## AuIrTi [Cmcm], Mössbauer hyperfine parameters of 193Ir
r²SCAN results
Ir quadrupole splitting: -1.75 mm/s
main component V_zz of the EFG tensor at Ir: -10.9 ×10²¹ V/m²
EFG asymmetry (Ir): 0.52

## In6IrBa2 [P-3m1], Mössbauer hyperfine parameters of 193Ir
r²SCAN results
Ir quadrupole splitting: -0.23 mm/s
main component V_zz of the EFG tensor at Ir: -1.48 ×10²¹ V/m²
EFG asymmetry (Ir): 0.00